Computed values

GaAl2P2N (Imm2); PBEsol (remark: doubtful); direction-averaged optical dielectric constant 9.471; mean long-wavelength refractive index 3.077
LuSc3O6 (R3); r2SCAN; direction-averaged optical dielectric constant 4.299; mean long-wavelength refractive index 2.073; birefringence Δn (ne − no) -0.069
RbLi2BiBr6 (R-3); r²SCAN+D4; direction-averaged optical dielectric constant 3.079; mean long-wavelength refractive index 1.755; birefringence Δn (ne − no) -0.212
LiVS3 (Cm); PBEsol+U; direction-averaged optical dielectric constant 6.115; mean long-wavelength refractive index 2.473
ordered Mg0.5Cd0.5SiAs2 (I-4), ε_[110] = +2.4%, uniaxial; PBEsol (remark: doubtful); direction-averaged optical dielectric constant 11.96; mean long-wavelength refractive index 3.459
NaLuAs2O6 (R3); GAM; direction-averaged optical dielectric constant 5.072; mean long-wavelength refractive index 2.252
CsAuTeSe2 (C2/c); PBEsol (remark: doubtful); direction-averaged optical dielectric constant 9.818; mean long-wavelength refractive index 3.133
K4InBr5 (I4/m); GAM; direction-averaged optical dielectric constant 3.075; mean long-wavelength refractive index 1.754; birefringence Δn (ne − no) 0.081
Li2BeSiTe4 (I-4), external pressure of 4 GPa; SG4; direction-averaged optical dielectric constant 7.566; mean long-wavelength refractive index 2.751; birefringence Δn (ne − no) 0.068
Ag4LiI5 (R-3m); PBEsol (remark: doubtful); direction-averaged optical dielectric constant 7.240; mean long-wavelength refractive index 2.691
TlInSeI6 (I-4); r2SCAN; direction-averaged optical dielectric constant 8.058; mean long-wavelength refractive index 2.839
RbCdYBr3Cl3 (P1); PBEsol; direction-averaged optical dielectric constant 2.986; mean long-wavelength refractive index 1.728
ordered Zn2AsI0.5Br0.5 (I-4), (100) biaxial strain, ε∥ = +1.6%, ε⊥ = 0; PBEsol (remark: doubtful); direction-averaged optical dielectric constant 7.852; mean long-wavelength refractive index 2.802
zirconium disulfide (C2/m); PBEsol (remark: doubtful); direction-averaged optical dielectric constant 11.84; mean long-wavelength refractive index 3.441 [experimental value: ZrS2 (CdI2 type, P-3m1): electronic permittivity 9.23 (in the basal plane, 298 K, infrared reflectance); ZrS2 (P-3m1): refractive index 3.14 (at 589 nm, middle principal value)]
Sn3Zn2SeSTe3 (Cm), constrained to the Pb3Zn2SeSTe3 lattice; PBEsol (remark: doubtful); direction-averaged optical dielectric constant 14.37; mean long-wavelength refractive index 3.791
zinc-blende beryllium oxide; PBEsol; direction-averaged optical dielectric constant 3.134; mean long-wavelength refractive index 1.770; birefringence Δn (ne − no) 0.000 [experimental value: BeO (bromellite, P63mc): size of the birefringence 0.015 (at 589 nm); BeO (hexagonal, P63mc): refractive index 1.719 (293 K); BeO (wurtzite, P63mc): electronic permittivity 2.95]
Li4HF3 (Pm-3m); PBEsol+D3(BJ); direction-averaged optical dielectric constant 2.368; mean long-wavelength refractive index 1.539; birefringence Δn (ne − no) 0.000
calcium titanate (R-3); AK13; direction-averaged optical dielectric constant 4.289; mean long-wavelength refractive index 2.071; birefringence Δn (ne − no) -0.251 [experimental value: CaTiO3 (Pnma): electronic permittivity 6 (square of refractive index), refractive index 2.4 (single crystal, at 589 nm); CaTiO3 (perovskite, Pnma): size of the birefringence 0.017 (at 589 nm)]
ZnCdAt4 (I-4), 1 + 1 superlattice; r2SCAN; direction-averaged optical dielectric constant 4.762; mean long-wavelength refractive index 2.182; birefringence Δn (ne − no) 0.045
NaLaLi2Cl6 (R3); PBEsol; direction-averaged optical dielectric constant 3.068; mean long-wavelength refractive index 1.752; birefringence Δn (ne − no) -0.021
inverse spinel magnesium orthostannate (Imma); AM05; direction-averaged optical dielectric constant 3.407; mean long-wavelength refractive index 1.846
InB4PSbAs3 (P1); PBEsol; direction-averaged optical dielectric constant 13.31; mean long-wavelength refractive index 3.649
ordered Mg0.25Cd0.25Zn0.5Te0.5S0.5 (P2); PBEsol (remark: doubtful); direction-averaged optical dielectric constant 7.088; mean long-wavelength refractive index 2.662
copper aluminum ditelluride (I-42d); r²SCAN+D3(BJ); direction-averaged optical dielectric constant 8.555; mean long-wavelength refractive index 2.925 [experimental value: refractive index 3.3 (chalcopyrite)]